Simulation summary

[vdW-DF3-opt1] AgBi3O4Br2 [Amm2], (110) surface, 3.9 Å film: electron affinity = 4.05 eV
[DFT-r2SCAN] In2AlNAs2 [P3m1], (11-20) surface, 3.9 Å film: electron affinity = 3.67 eV
[MS1] MoSSe [R3m], ultrathin sheet, 2-layer (remark: doubtful): electron affinity = 3.61 eV
[TASK] InAl2AsSb2 [Imm2], (010) surface, slab thickness = 6.5 Å: electron affinity = 4.59 eV
[DFT-PBEsol] CuCd2InSe4 [Cm], (010) surface, slab thickness = 8.4 Å: electron affinity = 4.33 eV
[DFT-PBEsol] In2AlPAs2 [I-4m2], (100) surface, slab thickness = 8.3 Å: electron affinity = 4.05 eV
[HISS] NaAg2Cl3 [I4/mmm], (100) surface, slab thickness = 7.8 Å: electron affinity = 3.03 eV
[rVV10] Ni2Se3S [C2/m], ultrathin sheet, 1L: electron affinity = 5.15 eV